First-principles data

With r²SCAN, we obtain for C at the Σ19 (116)[1-10] symmetric tilt grain boundary in bcc Mo (1.63 solute atoms per nm²) (remark: this method missed its lab check) an impurity segregation energy at its preferred segregation site, relative to its preferred site in bulk molybdenum (negative if bound) of -2.50 eV.